Si₅CGe₄ (#8), In replacing Si (In(Si)) (site 4 of 5), 1 out of 20 | HSE06 | density of states within about 0.4 eV of the Fermi level 0.094 states/eV per atom
Hf₂PdNi₃Al₂ (#156), neutral Hf on the Pd site (Hf(Pd)), 32-atom supercell, referenced to the pure elements | PBEsol | defect formation energy 3.03 eV
AuCu₂GaTe₄ (#121), neutral native Ga interstitial (Gaᵢ), 32-atom supercell, referenced to the pure elements | MACE-MPA-0 (machine-learned potential) | defect formation energy -0.29 eV
NaIBr₂ (#194), (112̄0) slab, 6.9 Å thick layer | HSE06 | surface energy 0.08 J/m2
Sn4Ge2S3Te3 (Pm), neutral H interstitial, 24-atom cell | HSE06 | calculated widest gap near the Fermi level 0.453 eV | calculated gap between filled and empty levels 0.000 eV
Pb₄Sn₂Te₃Se₃ (#12) | PET-OMAD-S (machine-learned potential) | bulk modulus 44 GPa
VHf₃NbC₅ (#44), (010) slab, 6.7 Å thick layer | HSE06 (remark: doubtful: it includes the strain energy of another functional's geometry) | surface energy 1.58 J/m2
Zn₃CdSe₄ (#38) | PET-MAD-S 1.6 (machine-learned potential) | energy of mixing from ZnSe and CdSe in the P42/mnm structure 15.05 meV/atom